Computed values

## MgY2SiO6 (space group R-3)
LDA results
mean electronic relative permittivity: 4.235
long-wavelength refractive index (mean over directions): 2.058
birefringence (extraordinary less ordinary index): -0.044

## CaAgZn2 (space group R-3m)
PBEsol results
remark: without LO-TO splitting
highest zone-center phonon frequency: 202 cm⁻¹

## Na2GeN2 (space group I4/mmm), +0.75% biaxial strain in the (100) plane
HSE06 results
remark: without LO-TO splitting
highest zone-center phonon frequency: 988 cm⁻¹

## CaLaSe2 (space group R-3m)
PBEsol results
resistivity times mean free path, ρλ (mean over directions): 19.66 10⁻¹⁶ Ω m²
resistivity times mean free path, ρλ (in the basal plane): 18.49 10⁻¹⁶ Ω m²
resistivity times mean free path, ρλ (along c): 22.52 10⁻¹⁶ Ω m²
Poisson's ratio (Hill average): 0.266
longitudinal speed of sound in a polycrystal: 4.519 km/s
transverse speed of sound in a polycrystal: 2.552 km/s

## Ta3Ni2 (space group I4/mmm)
HSE06 results
density of states within about 0.2 eV of the Fermi level: 0.516 states/eV per atom
shear modulus (Hill average): 88.44 GPa
Young's modulus (Hill average): 233.6 GPa
elastic constant C11: 308.5 GPa
elastic constant C12: 191.3 GPa
elastic constant C13: 168.6 GPa

## Ca6TiS8 (space group Fm-3m)
DD-RSH-CAM results
calculated band gap: 3.45 eV

## Hg2MnZnS2Se2 (space group P1), -1.5% biaxial strain in the (001) plane
LDA results
net magnetic moment: 0.00 μB per atom

## InGa6P7 (space group R3m), +2% biaxial strain in the (0001) plane
MACE-MPA-0 (machine-learned potential) results
lowest optical phonon at the zone centre (negative if imaginary): 40.76 cm⁻¹

## ZnAlBO4 (space group I-4)
LDA+U results
calculated smallest direct gap: 5.133 eV

## CsAgMgTe2 (space group I-4m2), +3% uniaxial strain along [100], other dimensions held
PBEsol+D3(BJ)-ATM results
static dielectric constant: 10.3

## RbK2TlBr4 (space group P2/m), +2.4% biaxial strain in the (001) plane
PBEsol results
calculated smallest direct gap: 3.643 eV

## Ba2AsCl (space group R-3m)
LDA results
bulk modulus: 33 GPa

## InRuAs (space group P-62m)
PBEsol results
remark: without LO-TO splitting
highest zone-center phonon frequency: 225 cm⁻¹

## Pb4CaTe5 (space group I4/mmm)
PBEsol results
remark: without LO-TO splitting
highest zone-center phonon frequency: 163 cm⁻¹

## ZnAl2GeN4 (space group Pm)
LDA results
volume: 10.6 Å³ per atom

## RuGe2Al6 (space group P-62m)
PBEsol results
lowest optical phonon at the zone centre (negative if imaginary): 89.20 cm⁻¹

## K2ScF5 (space group P4/mmm)
HSE06 results
calculated band gap: 8.31 eV

## Nb2Co3Cu (space group R-3m)
PBEsol results
formation energy: -0.09 eV per atom

## TaNb2C2 (space group Immm)
r²SCAN results
volume: 13.1 Å³ per atom

## Ca4Zn2NiRu3 (space group Cm)
PET-OMat-S (machine-learned potential) results
bulk modulus: 71 GPa

## Cu3Ga2Al (space group P4/mmm)
MACE-MPA-0 (machine-learned potential) results
lowest optical phonon at the zone centre (negative if imaginary): 73.89 cm⁻¹

## InSnBi (space group F-43m)
r²SCAN results
formation energy: 0.19 eV per atom

## LaIrGe (space group P4/nmm)
PBEsol results
density of states within about 0.4 eV of the Fermi level: 0.709 states/eV per atom
highest zone-centre vibration of the computed cell: 225.9 cm⁻¹

## PtAgCu2 (space group Cmmm)
LDA+SOC results
calculated band gap: 0.00 eV

## Cu2CdGeSeTe3 (space group Cm), +0.75% biaxial strain in the (001) plane
r²SCAN results
energy relative to the unstrained cell: 0.597 meV/atom
mean in-plane stress, positive in tension: 0.463 GPa

## SrSnS2 (space group R-3m)
r²SCAN results
hole mass (harmonic mean over directions): 0.369 m_e

## CaInN (space group P4/nmm)
optB86b-vdW results
density of states within about 0.2 eV of the Fermi level: 0.127 states/eV per atom

## dihafnium nitride (space group R-3m)
PBEsol results
resistivity times mean free path, ρλ (along c): 7.909 10⁻¹⁶ Ω m²
energy relative to the P-3m1 structure: 62.60 meV/atom

## Mg3Hg2ZnS6 (space group P3m1)
PBEsol results
formation energy: -0.90 eV per atom

## Ti2Ge (space group I4/mmm)
BEEF-vdW results
volume: 16.1 Å³ per atom

## ZrPt3Si2 (space group P6/mmm)
PBEsol results
lowest optical phonon at the zone centre (negative if imaginary): -63.50 cm⁻¹

## AlNbO4 (space group P2/c)
SOGGA results
energy relative to the C2/m structure: 15.05 meV/atom